Calculated properties

Q: What does r2SCAN give for UTiNb2O10 (Fddd)?
A: The field gradient Vzz (Nb) is 13.1 ×10²¹ V/m², the field gradient's asymmetry (Nb) is 0.77, the quadrupole coupling size (Nb) is 101 MHz and the highest NQR line (Nb) is 16.1 MHz.

Task: estimate the r2SCAN result for NbRhPdAu (I-4m2).
Answer: field gradient Vzz (Pd) 1.96 ×10²¹ V/m², field gradient's asymmetry (Pd) 0.00, quadrupole coupling size (Pd) 31.3 MHz and highest NQR line (Pd) 9.40 MHz

Q: What does r2SCAN give for Cu4ZrSe4 (I-42m)?
A: The field gradient Vzz (Zr) is -0.033 ×10²¹ V/m², the field gradient's asymmetry (Zr) is 0.00, the quadrupole coupling size (Zr) is 0.140 MHz, the highest NQR line (Zr) is 0.042 MHz, the field gradient Vzz (Se) is -5.02 ×10²¹ V/m² and the field gradient's asymmetry (Se) is 0.14.

Task: estimate the r2SCAN result for CaPdGaSn (R3m).
Answer: field gradient Vzz (Ca) -1.28 ×10²¹ V/m², field gradient's asymmetry (Ca) 0.00, quadrupole coupling size (Ca) 1.26 MHz, highest NQR line (Ca) 0.270 MHz, field gradient Vzz (Pd) 3.57 ×10²¹ V/m² and field gradient's asymmetry (Pd) 0.00